Computed values

| compound | symmetry | method | result |
|---|---|---|---|
| intermetallic Hf2RhIr | Pmmn | r²SCAN | Vzz at the Ir nucleus 3.66 ×10²¹ V/m²; Ir-site field-gradient asymmetry parameter 0.20; magnitude of the Ir quadrupole coupling constant 72.3 MHz; highest Ir NQR frequency 36.4 MHz |
| intermetallic Zr2Pd5Pt | Pbam | r²SCAN | Vzz at the Pt nucleus -16.4 ×10²¹ V/m²; Pt-site field-gradient asymmetry parameter 0.15 |
| intermetallic MgRhPt | Imma | r²SCAN | Vzz at the Pt nucleus -18.6 ×10²¹ V/m²; Pt-site field-gradient asymmetry parameter 0.12 |
| scandium hafnium iridium germanide Sc2HfIr3Ge3 | Amm2 | r²SCAN | Vzz at the Hf nucleus -5.04 ×10²¹ V/m²; Hf-site field-gradient asymmetry parameter 0.06 |
| Cu4AuZn | P21/m | r²SCAN | Vzz at the Au nucleus -5.29 ×10²¹ V/m²; Au-site field-gradient asymmetry parameter 0.43; magnitude of the Au quadrupole coupling constant 70.0 MHz; highest Au NQR frequency 36.1 MHz |
| nickel platinum boride Ni8PtB2 | C2/m | r²SCAN | Vzz at the Pt nucleus -3.22 ×10²¹ V/m²; Pt-site field-gradient asymmetry parameter 0.88 |
| Y3Pt4Ge4 | Immm | r²SCAN | Vzz at the Pt nucleus -13.6 ×10²¹ V/m²; Pt-site field-gradient asymmetry parameter 0.12 |
| intermetallic Rh3Pt | C2/m | r²SCAN | Vzz at the Pt nucleus -1.71 ×10²¹ V/m²; Pt-site field-gradient asymmetry parameter 0.25 |